Calculated properties

At the PBE+D3(BJ) level, Au2CdGeO4 in P-3m1, #164 (remark: doubtful) shows an average nearest-neighbor distance at the 3-coordinate Au site of 2.451 Å.